Simulation summary

tetragonal V₂O(PO₄) by r2SCAN+U (remark: has imaginary modes; without LO-TO splitting) → highest Γ-point phonon frequency 1059 cm-1
ZnIn2CrO6 in P1 by r2SCAN+U → average phonon frequency of the Zn atoms 171 cm-1, average phonon frequency of the In atoms 170 cm-1, average phonon frequency of the Cr atoms 324 cm-1, average phonon frequency of the O atoms 436 cm-1
SbB₂O₄F in #145 by r²SCAN (remark: signs depend on the cell's orientation) → e11 component of the piezoelectric stress tensor -0.24 C/m², e14 component of the piezoelectric stress tensor -0.12 C/m², e15 component of the piezoelectric stress tensor 0.74 C/m², e22 component of the piezoelectric stress tensor -0.37 C/m², e31 component of the piezoelectric stress tensor 0.48 C/m², e33 component of the piezoelectric stress tensor 1.03 C/m²
C15 Laves phase BaPt₂ by PBEsol+SOC → phonon energy ħω below which 50% of the resistivity ρ(77 K) arises 10 meV